Simulation summary

Crystal	Symmetry	Case	Functional	Remark	Result	experimental value
niggliite (PtSn)	-	-	MS-B86bl	-	density of states within about 0.4 eV of the Fermi level 0.349 states/eV per atom	-
tetragonal Co4Ga5Rh	P4/mmm, #123	-	HISS	-	density of states within about 0.2 eV of the Fermi level 0.287 states/eV per atom; largest spin moment on one atom 1.447 μB	-
rhombohedral Cu2NiRh(11-20) surface	R-3m, #166	3.9 Å thin film	r²SCAN	-	mean distance to the nearest neighbour 2.413 Å; distance between the film's outermost nuclei 2.480 Å; shortest distance between two atoms 2.234 Å	-
SnPd7Te8	Cm	far pair	HSE	doubtful: it includes the strain energy of another functional's geometry	interaction energy of the pair (negative for attraction) 0.064 eV	-
hexagonal Al3RuTa2(10-10) surface	P63/mmc, #194	13.3 Å thin film	GGA-PBEsol	-	surface energy 2.0 J/m²	-
Sc5Co4Pd	P4/mmm	-	r2SCAN+rVV10	-	theoretical band gap 0.0 eV	-
orthorhombic FeHZr	Pmma, #51	-	GGA-PBEsol	-	net magnetic moment 0.3 μB per atom	-
tetragonal AuBaSc(101) surface	P4/nmm, #129	12.1 Å thin film	HSE	-	theoretical band gap 0.0 eV	-
Rh5Cu	C2/m	(110) surface, 6.8 Å film	AM05	doubtful: it includes the strain energy of another functional's geometry	surface energy 2.9 J/m²	-
BaPtSi3	I4mm	-	r²SCAN	-	density of states within about 0.4 eV of the Fermi level 0.311 states/eV per atom	-
monoclinic ReS4Se2W2	Cm, #8	atomically thin sheet, 2-layer-thick film	DFT-LDA	-	density of states within about 0.2 eV of the Fermi level 0.556 states/eV per atom	-
tetragonal NiRhTaZn	I-4m2, #119	titanium substitutional on tantalum (Ti_Ta), 1 out of 8	r²SCAN	doubtful: the average over energy may be far from the value at the Fermi level itself, and can even change the other way	density of states within about 0.4 eV of the Fermi level 0.377 states/eV per atom	-
PbCl2-type stannous chloride	-	-	rev-vdW-DF2	-	theoretical widest gap near the Fermi level 3.060 eV; theoretical gap between filled and empty levels 3.060 eV	band gap = 3.9 eV
ilmenite-type MgGeO3	R-3	Nb substituting for Ge, 1 in 8	r²SCAN	-	net spin moment of the cell 0.999 μB; largest spin moment on one atom 0.719 μB	-
rhombohedral HfPd3(0001) surface	R-3m, #166	4.6 Å thin film	DFT-LDA	-	density of states within about 0.2 eV of the Fermi level 0.595 states/eV per atom	-
chromium phosphide	-	film, in (100) orientation,, roughly 9 Å in thickness, outermost Cr sites occupied by Mo	PBEsol+DMFT	-	largest lasting moment of a d shell in the paramagnet 0.400 μB; largest instantaneous moment of a d shell 1.940 μB; mass enhancement of the quasiparticles 1.272	-
tetragonal Li2S4SiZn(100) surface	I-4, #82	11.1 Å thin film	HSE	-	electron affinity 3.0 eV	-
NbPt8	I4/mmm	(001) surface, 7.8 Å film	SevenNet-l3i5 (machine-learned potential)	-	surface energy 1.7 J/m²	-
hexagonal Cu2GePd6(10-10) surface	P-62m, #189	18.8 Å thin film	HSE	-	density of states within about 0.2 eV of the Fermi level 0.281 states/eV per atom	-
monoclinic PSbSnZn	Cc, #9	-	r²SCAN	-	volume 27 Å³ per atom	-
Ta4Nb	I4/m	-	PET-OMat-S (machine-learned potential)	-	lowest optical phonon at the zone centre (negative if imaginary) 91.95 cm⁻¹	-
cubic Ir2ZnZr	Fm-3m, #225	-	mBEEF	-	density of states within about 0.4 eV of the Fermi level 0.206 states/eV per atom	-
TiPt5	Cmmm	(100) surface, 3.9 Å film	HSE	-	theoretical band gap 0.0 eV	-
orthorhombic GaIr3Si4Y2	C222, #21	lead substitutional on silicon (Pb_Si) (site 3 of 3), 1 out of 12	r²SCAN	-	density of states within about 0.4 eV of the Fermi level 0.425 states/eV per atom	-